Computed values

compound, symmetry, case, method, remark, result
α-quartz silicon dioxide, #154, "complex formed by an Al dopant on a Si site and an interstitial Na atom, charge 0, atom: Al with 4 O at 1.70 to 1.77 Å, part of the defect", r2SCAN, -, ground-state q_Bader(Al) 2.51 e
bare (111)-oriented aluminum surface, -, "surface Al atom (bonded to 9 Al, and to Hf of the adsorbate; 0.1 Å above the adsorbate-free surface's top heavy atom; one of 2 alike) beside intact adsorbed Hf(NEtMe)4, adsorbate coverage of 0.69 per nm²", r2SCAN on r2SCAN+rVV10 geometries, -, Bader atomic charge q(Al) in the electronic ground state -0.21 e; Bader charge of Al with the core hole (hole charge included) -1.55 e
hydroxylated (0001) slab of hexagonal La2O3 (OH coverage: 10.0 nm⁻²), -, "Al atom (in AlCl; bonded to Cl, and to 3 O of the surface) of the adsorbed product of the step O-H* + O-AlMeCl* → (O)2AlCl* + CH4 (earlier: AlMe2Cl monomer binds at O-H and loses Me as CH4), adsorbate coverage of 0.83 per nm²", r2SCAN on r2SCAN+rVV10 geometries, "one of several forms of this termination; the surface is metastable, as it has a lower form; the product may have lower forms", Bader atomic charge q(Al) in the electronic ground state 2.44 e
AlN (aluminum nitride), -, "complex formed by a C dopant on a N site and a Zn dopant on an Al site, defect charge of 0", r2SCAN, the ground state's spin is unsure, Bader charge on a single Al atom at 4.0 Å from the defect centre 2.41 e